Q: What does DFT-LDA give for cubic Sn₅Ge₃ (No. 215) ((001) plane strained biaxially by +2.4%)?
A: The D(E) averaged from about 0.2 eV below to about 0.2 eV above EF is 0.075 states/eV per atom, the strain energy per atom is 7.782 meV atom⁻¹ and the average in-plane stress (tensile positive) is 1.809 GPa.

Q: What does DFT (PBE) give for trigonal InVCSn (No. 156) (under an applied pressure of 1.5 GPa)?
A: The lattice constant a is 3.431 Å, the length of lattice vector c is 7.637 Å, the D_calc is 6.325 g/cm3, the nearest-neighbor distance averaged over all atoms is 2.150 Å, the shortest bond length from Sn to its first coordination sphere is 2.867 Å and the longest Sn–neighbour distance in the first coordination sphere is 2.872 Å.

Q: What does SevenNet-0 (machine-learned potential) give for trigonal Ti₂CuAl (No. 156)?
A: The V/N is 15.8 Å^3/atom.

Q: What does DFT (PBE) give for orthorhombic VPtNi (No. 44) ((010) plane strained biaxially by -1.2%)?
A: The V/N is 13.0 Å^3/atom.